Calculated properties

Task: estimate the HSE06-D3(BJ)//r2SCAN+rVV10 result for the reaction Sc(Me2amd)3* + 3 H* (on O) → Sc vacancy holding 3 H + Sc(Me2amd)3(g) (Me2amd = N,N'-dimethylacetamidinate) at a top Sc atom (originally bonded to 5 O) on bare bixbyite Sc2O3(111) (1.67 nm² cell) (remark: not checked against measurements; a state may be metastable).
Answer: ΔE_des of the etch product 3.56 eV

Task: estimate the DD-r2SCAN + one-dimensional multiphonon theory with HSE06 coupling result for Mg on In's site next to a vacancy of In in bixbyite In2O3 (Ia-3) (on the In site with 6 O neighbours at a mean 2.18 Å and the In site with 6 O neighbours at a mean 2.19 Å, net spin 3 μB at charge +1 and 2 μB at charge 0) (remark: the same atoms are lower as another defect; the carrier changes its orbital on the way; from an extrapolated curve; other routes probably dominate; such values missed their lab check badly, and real capture can be far faster).
Answer: electron trapping cross-section at 300 K, direct multiphonon mechanism, trap charge +1 before capture 1.9e-17 cm²

Task: estimate the r2SCAN on HSE06 geometries result for Rh incorporated on the Ga sublattice (Rh_Ga) in α-gallium nitride (charge +1, spin 1/2, about C1 symmetry, nucleus: Ga with 4 N at 1.93 to 1.94 Å, 3.27 Å from the atom with the most spin).
Answer: nuclear quadrupole coupling constant (NQCC) of gallium-69 7.93 MHz and spin density integrated over the atom's Voronoi cell 0.011 electrons

Task: estimate the DFT-r2SCAN result for an In atom (with a share of the trapped electrons; neighbours O at 2.14, 2.18, 2.22 and 2.23 Å; nearest metal Ga at 2.60 Å; 2.26 Å from the defect) at an O vacancy holding one H (charge -1; as H on metal; the missing O was bonded to 3 In and 1 Zn; nearest metals In at 2.0 Å, Zn at 2.2 Å, In at 2.3 Å, In at 2.3 Å and Ga at 3.0 Å) in non-crystalline In–Ga–Zn oxide with [In]:[Ga]:[Zn] = 3:1:1 (remark: a learned potential made the glass; it may ionize in a larger cell; metals trap two of the electrons, and in HSE06 such forms are almost never as stable as charge +1; includes a lasting rearrangement of the glass).
Answer: change in atomic-sphere s occupancy Δns (same atom, with the defect minus without) 0.14

Task: estimate the RPBE//r2SCAN+rVV10 result for the reaction 2 Sb (top layer) → Sb2(g) + a dimer vacancy (desorption of a group V dimer) at the two atoms of one dimer (bare Sb and bare Sb) on clean GaAs(001)-β2(2×4) (dimer in the top layer, surface cell of 2.55 nm²) (remark: not checked against measurements).
Answer: reaction energy with products at infinite separation 2.63 eV

Q: What does r2SCAN+rVV10//rev-vdW-DF2 give for solid Pb(C11H21Si2)2 (C11H21Si2 has SMILES C[Si](C)(C)c1cc[c-]([Si](C)(C)C)c1) (molecular crystal, space group P21/c, Z = 4 in the primitive cell) (remark: the same calculation in rev-vdW-DF2 missed its lab check on differences between like compounds)?
A: The ΔE_sub (static, no vibrations) is 147.6 kJ mol⁻¹ and the molar enthalpy of sublimation at T = 298 K, taken as the electronic sublimation energy minus 2RT is 142.7 kJ mol⁻¹.

Task: estimate the r2SCAN-D4//PBE0-D3(BJ) result for the gas-phase reaction CH2CCHCHCHCCH → CH2CCCHCHCCH + H (remark: not checked against measurements).
Answer: enthalpy of reaction at 298 K 326.4 kJ mol⁻¹

Task: estimate the r2SCAN+rVV10 on rev-vdW-DF2 geometries result for an ordered monolayer of the alkyne C12H5F17 (R-C≡CH → RCC* + ½ H2, R = 1H,1H,2H,2H-perfluorodecyl) on (111) face of bare silver (surface density 2.78 molecules per nm², 1 in each cell) (remark: not checked against measurements).
Answer: monolayer formation energy per molecule from the uncoated substrate and the vapor (negative values favorable) -1.06 eV and work function of the bare surface 4.53 eV

Q: What does ωB97X-D3(BJ) give for gaseous Ir(CH3S)F5 (remark: spin-contaminated; a ground state's spin is unsure)?
A: The μ_tot is 7.85 D.

Task: estimate the r2SCAN molecular dynamics result for one impact of a neutral 25 eV Ar atom on α-quartz SiO2(0001), 9.7 geminal silanols/nm², after OH → Cl exchange of 9.7 per nm² (normal incidence at 0 K, aimed 0.1 Å off the highest Si, the path missing an Cl 1.5 Å above the top by 1.31 Å and a top-level Si by 0.10 Å) (remark: one trajectory, not a mean).
Answer: energy of the most energetic Cl recoil in the target 7.98 eV

Q: What does DFT-HSE06 give for C on S's site next to Re on Mo's site in 2H-MoS2 (P63/mmc) (2H polytype, at the measured lattice, charge 0, Cs symmetry, local vibrational mode: the 2nd highest of 3)?
A: The harmonic wavenumber is 602 1/cm.

Task: estimate the r2SCAN with semicore states result for an O atom (bonded to 2 Ga and 1 Zn at 1.81 to 1.95 Å) (the lower in coupling of 2 such) in amorphous Ga-Zn-O with Ga:Zn = 1:1 (pristine, quenched model 7) (remark: such values missed their lab check; a learned potential made the glass).
Answer: C_Q (e²qQ/h) of ¹⁷O 4.28 MHz

Q: What does r2SCAN+rVV10 give for the reaction Ga(SCH3)2* + CH3SH(g) → Ga(SCH3)3* + H* (on O) at a top Ga atom (originally bonded to 3 O) on β-Ga2O3 (010), clean surface (1.37 nm² supercell) (remark: not checked against measurements; a state may be metastable; the surface is metastable, as it has a lower form)?
A: The reaction energy for uptake of the ligand is -1.43 eV.

Task: estimate the r2SCAN ΔSCF on r2SCAN+rVV10 geometries result for an N atom (in C2H6N; bonded to 2 C, and to 2 Al of the surface) of reacted Ta(NMe2)5 (split into C8H24N4Ta (on Al and N) and C2H6N (on Al)) on clean AlN(10-10) surface (coverage 0.59 × 10¹⁴ cm⁻²) (remark: its lab check passed, but had no case like this; other products may be lower).
Answer: N 1s core ionization energy (relative to the vacuum level of the surface with no adsorbate, calibrated using one experimental peak) 403.05 eV, ΔEB(N 1s) relative to the substrate line 1.94 eV, N 1s core-level shift excluding final-state screening, relative to the same line of the substrate 1.56 eV and final-state component of the N 1s CLS (referenced to the substrate line) 0.38 eV

Q: What does r2SCAN+rVV10 on rescaled rev-vdW-DF2 geometries give for the outward Cl diffusion step at the RhAl(110) surface terminated by Al and Rh (θ = 1.3 Cl atoms nm⁻², segregation from the preferred site 2.15–4.3 Å deep to the preferred surface site) (remark: not checked against measurements; the saddle leads to a state with a displaced host atom; not the effective barrier, as the route passes a lower minimum that would trap the atom)?
A: The ETS − EIS without zero-point energy is 0.03 eV.

Q: What does DFT-r2SCAN give for sphalerite-type AlN with Li and Si occupying 2.08% and 4.17% of the cation sublattice, respectively (0 GPa, Al45Si2LiN48 quasirandom supercell, single configuration) (remark: the same calculation in HSE06 missed its lab check)?
A: The computed Eg (counting any defect levels) is 2.74 eV.

Q: What does PBEsol on HSE06 geometries give for a Re substitutional on Sn in rutile SnO2 (P42/mnm, No. 136) (charge +2, spin 1/2, about D2h symmetry, nucleus: Re with 6 O at 1.89 to 1.94 Å, part of the defect and with the most spin) (remark: transition-metal guests' couplings missed their lab check; the orbital term is left out, and may be large)?
A: The anisotropic ¹⁸⁷Re hyperfine constant b (A∥ = a + 2b) is -213 MHz.

Task: estimate the RPBE on r2SCAN geometries result for vacancy-assisted K migration in niobium disilicide (P6222) (occupying the Si lattice site, associated with a missing Si atom) (remark: not checked against measurements).
Answer: solute–vacancy binding energy (positive = attractive) 1.95 eV

Task: estimate the binary-encounter-Bethe (BEB) theory on G0W0 levels//ωB97X-D3(BJ) result for gaseous WF4(NH2) (name: amidotetrafluorotungsten) (remark: not checked against measurements).
Answer: electron collisional ionisation rate coefficient in a Maxwellian plasma with kT_e = 2 eV 1.3e-16 m³/s, electron collisional ionisation rate coefficient in a Maxwellian plasma with kT_e = 3 eV 1.1e-15 m³/s, electron collisional ionisation rate coefficient in a Maxwellian plasma with kT_e = 5 eV 9.1e-15 m³/s and electron collisional ionisation rate coefficient in a Maxwellian plasma with kT_e = 10 eV 5.9e-14 m³/s

Q: What does harmonic transition-state theory on r2SCAN+rVV10//rev-vdW-DF2 give for the TiSi2(111) surface reaction SiH3N(CH3)2* → SiH2N(CH3)2* + H* (C54 structure, Si-terminated slab, 13.2 at./nm² of preadsorbed F) (supercell area of 1.36 nm²) (remark: the same calculation in rev-vdW-DF2 missed its lab check on clean surfaces' barriers; the layer has a lower arrangement that the search missed; the barrier may be too high, as the path starts above the reactants' lowest state; the surface itself rearranges; counts from the reactant's rearranged layer; the top may be too high, as its layer is in a higher form than the reactant's; the search may have missed a lower arrangement of the layer; may include a further rebuilding of the surface; the layer is metastable; any barrier to entering the layer is left out; may be too fast, as any rise to the separated fragments isn't counted)?
A: The log10(reaction probability per collision from the gas) at 300 °C, site blocking by the layer ignored is -0.7.

Task: estimate the LAK + defect scattering theory result for the O–vacancy complex (O_i–V_Si) in calcium disilicide (R-3m) (Si vacancy at Wyckoff 6c, nearest Si neighbor at 2.38 Å) (remark: not checked against measurements).
Answer: isotropic average of the dilute-limit defect resistivity per at.% 123 μΩ cm per at.%

Q: What does HSE06 ΔSCF on r2SCAN+rVV10 geometries give for a C atom (bonded to H and 2 C) of intact adsorbed hexafluoroacetylacetone (enol) on aminated monoclinic HfO2(001) (bridging NH2: 3.8 nm⁻², bridging OH: 3.8 nm⁻²) (coverage 0.95 × 10¹⁴ cm⁻²) (remark: not checked against measurements; the surface is metastable, as it has a lower form; at best metastable, as a reacted form is lower; a bond of the surface opens)?
A: The C 1s binding energy minus that of C attached to H and 2 C in gas-phase hexafluoroacetylacetone is -2.73 eV.

Task: estimate the RPBE//rev-vdW-DF2 result for Hf(NH3)I2 on the mixed hafnium/nitrogen-terminated HfN (100) surface (remark: the same calculation in rev-vdW-DF2 missed its lab check).
Answer: formation energy w.r.t. Hf(s) + HI(g) + NH3(g) + H2(g) -3.72 eV

Task: estimate the DD-r2SCAN result for the Al–Pt complex (Al_Si–Pt_Si) in diamond cubic silicon (μ_tot(q = 0) = 1 μB, μ_tot(q = -1) = 0 μB) (remark: the spin is unsure; such values missed their lab check).
Answer: vertical optical emission energy, conduction band to defect, charge 0 before capture 0.34 eV, Franck-Condon photoionization energy for electron release from charge -1 0.64 eV, photon energy of vertical emission on hole capture at charge -1, if radiative 0.51 eV and vertical optical transition energy for hole ionization at q = 0 0.81 eV

Q: What does r2SCAN + one-dimensional multiphonon theory with HSE06 coupling give for the Al–S complex (Al_Ge–S_Ge) in diamond-cubic germanium (Fd-3m) (μ_tot(q = +1) = 0 μB, μ_tot(q = 0) = 1 μB) (remark: depends on the cell's size; from an extrapolated curve; other routes probably dominate; such values missed their lab check badly, and real capture can be far faster)?
A: The electron trapping cross-section at 300 K, direct multiphonon mechanism, trap charge +1 before capture is 1.1e-16 cm².

Task: estimate the ωB97M-V/SMD//B3LYP-D4 result for aqueous H2O2/NH3 oxidation of the corner Si(OH)-Si bond on an H-terminated Si10 cage representing Si(111) (+3 explicit H2O, [preassociated etchant] = 1 M, stepwise oxidation) (remark: this method missed its lab check).
Answer: electronic energy ΔE of the prereaction complex referenced to the free reactants -47.4 kJ mol⁻¹, electronic energy of the first saddle point (Si–O bond formation) measured from the separated reactants -22.5 kJ mol⁻¹, Eel(INT1, adduct) − Eel(separated reactants) -43.7 kJ mol⁻¹, electronic energy change from the isolated reactants to the second intermediate (bond cleaved, center bearing a new group) -8.0 kJ mol⁻¹ and electronic energy change from the isolated reactants to the product complex -550.6 kJ mol⁻¹

Task: estimate the rev-vdW-DF2 result for the reaction Ti(cyclo[CCHCHCHCH])(Cp)* → Ti(Cp)* + cyclo[CCHCHCHCH]* on Si/Ti-terminated Ti5Si3(0001) (remark: this method puts whole depositions too far uphill; the program warned about an electronic state; an adsorbate's ring lies on the surface, and has nearly left its metal).
Answer: energy change of the surface reaction, each species adsorbed on its own 0.05 eV

Task: estimate the LAK ΔSCF on r2SCAN geometries result for an O atom (neighbours Ga at 1.84 Å (which has 4 O), Ga at 1.87 Å (4 O), Ga at 2.04 Å (6 O)) in non-crystalline In–Ga–Zn oxide with [In]:[Ga]:[Zn] = 1:4:1 (pristine, quenched model 3) (remark: not checked against measurements; a learned potential made the glass).
Answer: oxygen 1s core-level binding energy minus its mean value in the film without defects 0.00 eV

Task: estimate the DFT-HSE06 result for a Pt interstitial defect (Pt_i) in silicon carbodiimide nitride (Aea2) (remark: a lower state may be missing; spin-orbit coupling matters here, and is left out; less sure for a partly filled d or f shell; the host's gap may be too narrow; this method missed its lab check).
Answer: (+2/0) thermodynamic transition level above the valence band edge 1.82 eV and (+2/0) thermodynamic transition level below the conduction band edge 3.97 eV

Q: What does r2SCAN on HSE06 geometries give for the Ca–Si complex (Ca_Al–Si_Al) in corundum (aluminum oxide) (charge +1, spin 1/2, about C1 symmetry, nucleus: Si with 6 O at 1.80 to 1.84 Å, part of the defect, 5.28 Å from the atom with the most spin)?
A: The spin density integrated over the atom's Voronoi cell is 0.000 electrons.

Task: estimate the optB88-vdW//rev-vdW-DF2 result for the reaction H2* → 2 H* on Al/Co-terminated CoAl(110) precovered with 7.7 Cl per nm² (0.91 nm² cell) (remark: the same calculation in rev-vdW-DF2 missed its lab check on clean surfaces' barriers; the program warned about an electronic state).
Answer: activation energy of the reverse reaction from the separately adsorbed products 2.12 eV and TS energy vs. gas-phase reactant 1.21 eV

Task: estimate the r2SCAN with semicore states result for an O atom (bonded to 1 Ga and 3 Zn at 1.90 to 2.12 Å) in amorphous Ga-Zn-O with Ga:Zn = 1:2 (pristine, quenched model 6) (remark: such values missed their lab check; a learned potential made the glass; the sign means little, as η is near 1).
Answer: C_Q (e²qQ/h) of ¹⁷O -2.77 MHz